{"formula": "GdBiO₂S", "sg": "P3m1", "xc": "DFT-HSE06", "calculated band gap [eV]": 3.4}
{"formula": "MgCoGa4", "sg": "Pmma", "xc": "DFT-r2SCAN", "calculated band gap [eV]": 0.0}
{"formula": "rubidium potassium phosphide (RbKP₃)", "sg": "Fmmm", "xc": "DFT-HSE06", "calculated band gap [eV]": 1.3}
{"formula": "Ba2GeTe2Se2", "sg": "P21/m", "xc": "DFT-HSE06", "calculated band gap [eV]": 1.6}